Calculations on Y2VPO8 (I-4m2) with r²SCAN+D3(BJ)-ATM yield a theoretical direct band gap of 3.433 eV.